Calculated properties

According to HSE06 on r2SCAN geometries, a Zn atom (with a share of the trapped electrons; neighbours O at 1.96, 2.01 and 2.12 Å; nearest metal Ga at 2.35 Å; 2.63 Å from the defect) at interstitial H (charge -1; as a hydroxyl; nearest metals Zn at 2.3 Å, Zn at 2.5 Å, Ga at 2.6 Å, Zn at 2.6 Å and Ga at 2.7 Å) in amorphous InGaZnO4 (remark: such values missed their lab check; a learned potential made the glass; metals trap two of the electrons, and in HSE06 such forms are almost never as stable as charge +1) has a ⁶⁷Zn quadrupolar coupling constant C_Q of -26.3 MHz and an asymmetry ηQ of the quadrupole coupling tensor of 0.72.